Calculated properties

Compound, System, Method, Association energy for Sr(Hf)²⁻ + Ti(Hf)⁰ → (Sr(Hf)–Ti(Hf))²⁻ (positive means attraction) [eV], Association energy for Sr(Hf)²⁻ + Ti(Hf)⁻ → (Sr(Hf)–Ti(Hf))³⁻ (positive means attraction) [eV], Association energy for Sr(Hf)²⁻ + Ti(Hf)²⁻ → (Sr(Hf)–Ti(Hf))⁴⁻ (positive means attraction) [eV]
ferroelectric orthorhombic hafnium oxide, Ti(Hf)–Sr(Hf), hybrid DFT (HSE06), 0.30, -0.16, -0.65